Ti6C5 [P-3m1] by r2SCAN (remark: the magnetic order is undecided) => magnetic moment per atom 0.0 μB/atom
half-Heusler HfNiSn [F-43m] by r2SCAN => maximum directional lattice thermal conductivity at room temperature from the Boltzmann transport equation with r2SCAN 19.05 W/(m K)